Cu substituting for Si at the Σ5 (310)[001] symmetric tilt grain boundary in diamond-cubic Si (substituting for Si 0.4 Å from the boundary plane, charge 0, one solute atom per 0.94 nm²) was studied in r²SCAN (remark: not checked against measurements), where its segregation energy ΔE_seg from a bulk Si substitutional site (negative if bound) equals -0.22 eV.